{"formula": "beta-Si₃N₄", "case": "Mn_Si defect, charge -2, spin 5/2, about Cs symmetry, nucleus: Mn with 4 N at 1.97 to 1.99 Å, part of the defect and with the most spin", "xc": "PBEsol on HSE06 geometries", "remark": "not checked against measurements", "e²Qq/h (⁵⁵Mn) [MHz]": 13.5}